Computed values

We ran r2SCAN on the (110) surface of Al2SbP (P-4m2) and found that its surface energy per unit area is 0.92 J/m^2. We ran r2SCAN on HfNbB3 (hafnium niobium boride) (Cmcm) and found that its V/N is 10.5 Å³/atom. When a dilute Ni dopant in Hf3CN2 (Immm) is calculated with r2SCAN, the enthalpy of solution of Ni is 1.37 eV, the nickel solution energy E_sol at saturation is 1.49 eV and the volume change per Ni solute atom is 0.0 Å^3. We ran PBEsol on Pd6AuZn intermetallic (Fm-3m) and found that its bulk modulus B is 193 GPa. We ran r2SCAN on defect chalcopyrite ZnGa2Te4 and found that its ρ is 5.50 g cm⁻³, its energy relative to competing phases is -16 meV per atom and its atomization energy per atom is 2.78 eV per atom. In experiments on it, the density is 5.67 g/cm³ (defect chalcopyrite, structure type marked uncertain). We ran r2SCAN on the (10-4) facet of SrMgAs2O7 (P21/c) and found that its surface energy per unit area is 0.74 J/m^2. When P on S's site in BaNd2S4 (Pnma) is calculated with the study of a defect (r2SCAN+rVV10, against HSE06's band edges), the mid-gap defect formation energy in the most favourable chemical-potential limit is 1.31 eV. When Sc2IrAg intermetallic (Fm-3m) is calculated with r2SCAN+rVV10, the ρ is 9.12 g cm⁻³, the energy relative to competing phases is 12 meV per atom, the atomization energy per atom is 5.49 eV per atom and the DOS(E_F) is 0.51 per eV per atom. We ran r2SCANh on HfSi26C27 (F-43m) and found that its computed band gap with SOC is 2.32 eV, its ρ is 3.62 g cm⁻³ and its energy relative to competing phases is 65 meV per atom. We ran r2SCAN on Cu2HfSn intermetallic (Fm-3m) and found that its V/N is 16.1 Å³/atom. When Ni4Al3Si (nickel aluminum silicide) (Im-3m) is calculated with r2SCAN, the G is 82 GPa and the Young's modulus E is 215 GPa. When interstitial F (F_i) in Hf3C2N (P-3m1) is calculated with r2SCAN, the binding energy for single-F insertion is 0.34 eV, the volume change on inserting one F atom is 11.8 Å^3 and the change in the cell's net magnetic moment due to a single fluorine interstitial is 0.00 μB.